Computed values

| formula | symmetry | system | theory | remark | result | experiment |
|---|---|---|---|---|---|---|
| MgZnSe2 | P3m1 | (11-20) surface, 6.1 Å film | HSE06@PBE | - | conduction band minimum below the vacuum level 3.15 eV | - |
| Si3Ge2Sn | Imm2, No. 44 | - | PBEsol | - | lowest zone-center optical phonon frequency (negative if imaginary) 69.15 cm⁻¹ | - |
| AlGa3InN5 | Cm, No. 8 | point defect Al_i^0, 30-atom host supercell | PBE | - | largest displacement of a host atom 0.549 angstrom | - |
| BN | P-6m2 | sheet, 4 layers | rev-vdW-DF2 | - | cleavage energy 0.39 J m⁻² | - |
| cubic perovskite MnKF3 | - | - | LDA+U | not the ground state | largest atomic spin magnetic moment 4.695 μB | ordered moment = 5.1 μB (perovskite, for Mn, neutron diffraction) |
| Li3Bi | Immm | - | PBEsol | doubtful | static dielectric constant 24.5 | - |
| WHfO4 | Pc, No. 7 | - | LDA | doubtful: it includes the strain energy of another functional's geometry | E_f -2.92 eV/atom | - |
| Pt4Ti4SiGe3 | P-43m, No. 215 | - | MACE-MPA-0 (machine-learned potential) | - | VRH shear modulus G 56.98 GPa; Young's modulus E in the Hill approximation 153.4 GPa; maximum phonon frequency at Γ (simulation cell) 320.7 cm⁻¹; mixing energy relative to TiPtGe and TiPtSi in the F-43m structure -1.332 meV atom⁻¹; Poisson's ratio from the Hill-averaged bulk and shear moduli 0.346; polycrystalline longitudinal elastic wave velocity v_l 5.050 km/s | - |
| Ir | - | (0 0 1) slab, 17.3 Å thin film | PBE+rVV10L | doubtful: it includes the strain energy of another functional's geometry | surface energy γ 3.38 J m⁻² | - |
| Sr2H3I | P-3m1, No. 164 | point defect V_H^0 (12-fold site), 24-atom host supercell | PBE | - | average outward breathing displacement of the defect's nearest neighbours -0.010 angstrom; largest displacement of a host atom 0.059 angstrom | - |
| FeSeS | Pmn21, No. 31 | (1 0 0) slab, 8.6 Å thin film | PBEsol | doubtful | average nearest-neighbor distance ⟨d_NN⟩ 2.171 angstrom; film thickness t from the outermost nuclear positions 7.138 angstrom; minimum nearest-neighbour distance 2.069 angstrom | - |
| Ti3WSi8 | C2 | Ge substituting for Si (next to 2 Si and 4 Ti), 1 in 24 | PBEsol | - | lattice parameter along the a axis 3.502 angstrom; b 13.45 angstrom; unit-cell parameter c 7.116 angstrom; average bond length at the dopant site (6 nearest neighbors) 2.533 angstrom; change in cell volume per atom 0.575 % | - |
| InYSSe2 | R3m, No. 160 | 2D form, layer count 1 | PBE+D3(BJ) | - | harmonic mean of the directional hole effective masses 0.420 m_0 | - |
| HfZr2Ti3N6 | P1 | neutral N vacancy (next to 1 Hf, 3 Ti and 2 Zr), 36-atom cell, from the pure elements | r²SCAN | - | formation energy E_f 3.28 eV | - |
| wurtzite BP | P63mc, No. 186 | (10-10) slab, 11.0 Å thin film | AM05 | doubtful: it includes the strain energy of another functional's geometry | surface energy γ 1.59 J m⁻² | - |
| SnSi2 | C2/m, No. 12 | (1 0 0) slab, H-terminated 18.5 Å slab | SCAN | - | conduction band minimum below the vacuum level 3.88 eV | - |
| ThSb | Fm-3m | - | r²SCAN | - | calculated VBM–CBM gap 0.00 eV | - |
| Sb2SeTe2 | R3m, No. 160 | 2D form, 3-layer | SevenNet-0+D3(BJ) (machine-learned potential) | - | cleavage energy 0.48 J m⁻² | - |
| Sn3SbAs2 | Immm | - | LDA | - | bulk modulus B_0 69 GPa | - |
| α-Ga2O3 | R-3c | neutral Ga vacancy, 40-atom cell | PBE | - | calculated widest band gap in the vicinity of the Fermi level 2.154 eV; calculated E_LUMO − E_HOMO 0.000 eV | undoped Ga2O3 (α, corundum, R-3c): band gap = 5.1 eV |
| CuSrO2 | Cmcm, No. 63 | (0 0 1) slab, 6.0 Å thin film | PBE | - | average nearest-neighbor distance ⟨d_NN⟩ 2.046 angstrom; film thickness t from the outermost nuclear positions 3.997 angstrom; minimum nearest-neighbour distance 1.858 angstrom | - |
| TiHf3O8 | Immm, No. 71 | (0 0 1) slab, 10.1 Å thin film | optB88-vdW | doubtful: it includes the strain energy of another functional's geometry | surface energy γ 1.32 J m⁻² | - |
| Ti3Zr2 | Cm, No. 8 | - | r²SCAN | doubtful: the average over energy may be far from the value at the Fermi level itself, and can even change the other way | DOS within ~0.4 eV of E_F 1.095 states/eV per atom | - |
| InPS4 | I-4, No. 82 | point defect S_i^0, 30-atom cell, chemical potentials of the pure elements | PBE | - | formation energy E_f 1.01 eV | - |
| Ni2LuSi2 | I4/mmm, No. 139 | point defect V_Ni^0, (001) biaxial strain ε = -1%, 25-atom cell, relative to the pure elements | MACE-MPA-0 (machine-learned potential) | - | formation energy E_f 1.67 eV | - |
| Zr2HfCN2 | Immm, No. 71 | (0 0 1) slab, 9.8 Å thin film | r²SCAN+rVV10 | doubtful: it includes the strain energy of another functional's geometry | surface energy γ 2.76 J m⁻² | - |
| t-HfO2 | - | (1 0 0) slab, 5.3 Å thin film | PBEsol | - | ionisation energy 4.65 eV | - |
| wolframite-type TaScO4 | - | (0 1 0) slab, 5.7 Å thin film | r²SCAN | - | calculated VBM–CBM gap 4.59 eV | - |
| CoSe | P63/mmc, No. 194 | (11-20) slab, 5.3 Å thin film | SevenNet-l3i5 (machine-learned potential) | - | surface energy γ 0.46 J m⁻² | - |
| VTi2HfO8 | P2/m, No. 10 | point defect Li_i^0, 24-atom host supercell | PBEsol | - | largest displacement of a host atom 0.339 angstrom | - |
| PbSnMgBr6 | P312, No. 149 | - | r²SCAN | - | mean atomic volume 32.1 A^3/atom | - |
| RbAsF6 | R-3, No. 148 | (11-20) slab, 11.7 Å thin film | PBE | - | surface energy γ 0.07 J m⁻² | - |